Computed values

compound, space group, case, functional, remark, result
YSc4Ga2N7, "Cm, monoclinic", -, PBEsol, -, ΔH_f -1.45 eV atom⁻¹
NbSiC2, "P3m1, trigonal", "tungsten substituting for niobium (W_Nb) (site 1 of 2), 1 in 8", PET-OMat-S (machine-learned potential), -, ΔE_sub 0.70 eV
Bi2O2Se, I4/mmm, "(101) surface, 11.1 Å film", PBE+D3, -, theoretical smallest direct gap 1.483 eV
Ga5AlP4As2, "P3m1, trigonal", "neutral antisite arsenic on the gallium sublattice (As_Ga) (site 1 of 5), 36-atom cell, from the pure elements", PBE, -, ΔE_f 1.74 eV
PdAuSn2(11-20) slab, "P-3m1, trigonal", 6.2 Å film, PBE, -, theoretical E_g 0.00 eV
KCdSb, P4/nmm, "neutral K vacancy, 48-atom cell", LDA, -, theoretical energy gap between occupied and unoccupied states 0.000 eV
ordered WS1.5Se0.5, "Pm, monoclinic", "sheet, 1 layer", PBE+D3(BJ), -, ⟨d_NN⟩ 2.429 angstrom; z_max − z_min of the atomic positions 3.312 angstrom; length of lattice vector a 3.190 angstrom; unit cell dimension b 5.520 angstrom
Sr2TiSnO6, P4/mmm, -, MACE-MPA-0 (machine-learned potential), -, volume 13.0 A^3/atom
ordered InP0.6Sb0.4(11-20) slab, "R3m, rhombohedral", 6.5 Å film, r2SCAN, -, ⟨d_NN⟩ 2.625 angstrom; z_max − z_min of the slab's atomic positions 5.290 angstrom; minimum nearest-neighbour distance 2.518 angstrom
ordered Mg0.25Zn0.75S0.75Te0.25, "Amm2, orthorhombic", -, PBE, -, longitudinal sound speed in the polycrystalline material 4.796 km s⁻¹; v_t (polycrystal) 2.535 km s⁻¹; Θ_D (elastic) 296.0 K
ordered Zn0.5Cd0.5S, "P-4m2, tetragonal", -, Stillinger-Weber (force field), -, ΔH_mix relative to ZnS (F-43m) and CdS (F-43m) 18.29 meV atom⁻¹
In2GaP3, I-4m2, "(100) surface, 10.1 Å film", HSE06@PBE, -, theoretical E_g 1.59 eV
FeNiB2, I-4m2, "Cu substituting for Ni, 25% Cu", r2SCAN, -, density of states within about 0.4 eV of the Fermi energy 0.417 states/eV per atom; spin polarization near the Fermi level -3.23 %; net μ_spin per cell 5.67 μB; maximum site-projected spin moment 1.412 μB
Cu, -, "neutral hydrogen interstitial (H_i), 27-atom cell, from the pure elements", PBE+D3(BJ), doubtful: it includes the strain energy of another functional's geometry, ΔE_f 0.25 eV
CdCr2Se4 spinel, -, -, rSCAN, -, maximum site-projected spin moment 3.125 μB
ordered In0.8Al0.2Sb(010) slab, "Cm, monoclinic", 4.6 Å film, r2SCAN, -, γ_surf 0.39 J/m²